DFT results

HfPt$_{2}$Ga (space group No. 194)
functional: HSE06 hybrid DFT
wavenumber of the lowest-lying optical phonon at the Brillouin zone centre (negative if imaginary): 62.94 cm^-1

ScV$_{3}$N$_{4}$ (space group No. 65)
functional: DFT (PBEsol)
remark: without LO-TO splitting
highest-frequency Γ mode without LO–TO splitting: 679 cm^-1

Ca$_{2}$BiBr (space group No. 166)
functional: optB88-vdW
formation energy from the elements: -1.5 eV/atom

Cs$_{2}$KSc$_{3}$Te$_{6}$ (space group No. 12)
functional: HISS
computed minimum direct band gap: 2.571 eV

Ti3Ir (space group Cmcm)
functional: DFT-LDA
N(E) within ~0.2 eV of E$_{F}$: 1.009 states/eV per atom

RhIn2 (space group Cmc21), +1.5% uniaxial strain along [001]
functional: HSE06 hybrid DFT
wavenumber of the lowest-lying optical phonon at the Brillouin zone centre (negative if imaginary): 32.85 cm^-1

Ti$_{3}$Fe$_{2}$Ni (space group No. 123)
functional: HISS
computed energy band gap: 0.0 eV

AlGaSb$_{2}$O$_{8}$ (space group No. 3), (001) plane strained biaxially by +1%, remaining dimensions unchanged
functional: r2SCAN meta-GGA
average distance from each atom to its closest neighbor: 1.944 Å
minimum first-shell distance around O: 1.901 Å
maximum distance from O to its first-shell neighbors: 2.081 Å

NaBrCl$_{2}$ (space group No. 166)
functional: DFT-LDA
hole effective mass (harmonic mean over directions): 1.380 m_e

Sc$_{2}$InAlN$_{4}$ (space group No. 166), uniaxial strain ∥ [0001]: +2%
functional: DFT (PBEsol)
computed minimum direct band gap: 1.946 eV

Ba$_{2}$V$_{3}$O$_{9}$ (space group No. 4), biaxially strained by +0.5% in the (001) plane
functional: DFT (PBEsol)
remark: without LO-TO splitting
highest-frequency Γ mode without LO–TO splitting: 911 cm^-1

AuCu$_{2}$AsTe$_{4}$ (space group No. 121)
functional: PET-OMat-S (machine-learned potential)
average volume per atom: 29 Å³/atom

MgCd$_{3}$S$_{4}$ (space group No. 215), biaxially strained by -0.8% in the (001) plane
functional: DD-PBE0
computed energy band gap: 3.0 eV

Ir$_{2}$NiAu$_{2}$ (space group No. 166)
functional: r2SCAN meta-GGA
average volume per atom: 15 Å³/atom

HfTiZr$_{6}$Pd$_{4}$ (space group No. 107)
functional: DFT (PBEsol)
N(E) within ~0.4 eV of E$_{F}$: 0.739 states/eV per atom
modulus of rigidity (Hill average): 52.35 GPa
polycrystalline Young's modulus (Hill): 139.4 GPa
highest Γ-point phonon frequency of the simulation cell: 241.2 cm^-1
formation energy referenced to the P4mm phases of HfZr$_{3}$Pd$_{2}$ and TiZr$_{3}$Pd$_{2}$: 4.504 meV per atom
Voigt-Reuss-Hill Poisson ratio ν$_{VRH}$: 0.332

CaCu2SiS4 (space group I-42m), +1.6% uniaxial strain along [100], other dimensions held
functional: DFT-LDA
computed energy band gap: 1.7 eV